Calculated properties

Calculations on ScSi on Cd2SeTe(001) with r2SCAN with HSE06 band edges (remark: this method failed a lab check: a barrier's change between two contacts on one III–V crystal; this method failed a lab check: a barrier's change between two nitrides or other such compounds on Si or Ge) yield an electron barrier of -0.201 eV and a hole barrier of 1.30 eV.
Calculations on Rh(001) on BeO(10−10) (wurtzite structure) with r2SCAN+rVV10 with HSE06 band edges yield an electron barrier of 5.58 eV.
With r2SCAN+rVV10 with HSE06 band edges, we obtain for Fe(100) on ZnAl₂O₄(100) (remark: this method failed a lab check: a barrier's change between two metals on one substrate) an electron barrier of 3.68 eV and a hole barrier of 2.36 eV.
With r2SCAN with HSE06 band edges, we obtain for InGaAs₂(001) covered by Ti₂AlC (remark: this method failed a lab check: a barrier's change between two contacts on one III–V crystal; this method failed a lab check: a barrier's change between two nitrides or other such compounds on Si or Ge) an electron barrier of -0.392 eV and a hole barrier of 0.911 eV.
Calculations on FeCo(110) on LiBr(100) with r2SCAN+rVV10 with HSE06 band edges (remark: this method failed a lab check: a barrier's change between two metals on one substrate) yield an electron barrier of 2.52 eV and a hole barrier of 3.61 eV.
Calculations on Sc₃InN(100) on KCl(100), lattice match 2 with r2SCAN+rVV10 with HSE06 band edges (remark: this method failed a lab check: a barrier's change between two metals on one substrate) yield an electron barrier of 1.06 eV and a hole barrier of 5.54 eV.
Calculations on Y₄C₅(010) on cubic C(110), lattice match 3 with r2SCAN+rVV10 with HSE06 band edges (remark: this method failed a lab check: a barrier's change between two metals on one substrate) yield an electron barrier of 4.35 eV and a hole barrier of 0.954 eV.
Calculations on ErAs(100) on cubic ZnS(110) with r2SCAN+rVV10 with HSE06 band edges (remark: this method failed a lab check: a barrier's change between two metals on one substrate; 4f levels left out) yield an electron barrier of 1.48 eV and a hole barrier of 1.92 eV.